HSE06 hybrid DFT gives Cr3TeO8 in P63mc a computed band-gap energy of 1.39 eV.
r2SCAN shifted to the HSE06 gap gives PrMoO4Cl in P2_1/c a n_c(589 nm) of 2.13, a real part of the refractive index for E ∥ b at 589 nm of 2.15 and a refractive index along the a axis at 589 nm of 2.16.
r2SCAN meta-GGA gives Fe6Pd12Zn in R-3 a heat of formation of -0.16 eV/atom.
r2SCAN+U+rVV10 predicts that LiFe2I2Br6 in P-1 has a mean-field transition temperature T_MF of 311 K, a Curie-Weiss temperature θ_CW of 276 K, a magnon bandwidth W of 72 meV and a maximum magnon velocity of 1.8 km s⁻¹.